Calculated properties

Within r²SCAN+rVV10, a surface O atom (bonded to 2 Al, and to Hf of the adsorbate; accepting an H bond from O; level with the adsorbate-free surface's top heavy atom) beside the adsorbed product of the step O-H* + HfI4 → O-HfI3* + HI on hydroxylated α-Al2O3(0001), with 15.3 bridging OH per nm² (coverage 0.73 per nm²) (remark: the product may have lower forms) is found to have a smallest bonded O–Al distance of 1.83 angstrom, a maximum O–Al bond length of 1.95 angstrom, a surface–adsorbate O–Hf bond length of 1.95 angstrom and a H-to-acceptor distance in the hydrogen bond received from oxygen of 2.23 angstrom.